trigonal KNaNbBr$_6$ (P$\bar{3}$1c) / r2SCAN+rVV10 / first-neighbor distance r(Nb–Br): 2.58 Å / first-neighbor distance r(Na–Br): 2.91 Å / first-neighbor distance r(K–Br): 3.21 Å
tetragonal BaScSb (P4/nmm) / r2SCAN+rVV10 / product of resistivity and electron mean free path along the least favourable axis: 48.0 ×10⁻¹⁶ Ω m² / spin polarisation of the current: 63 %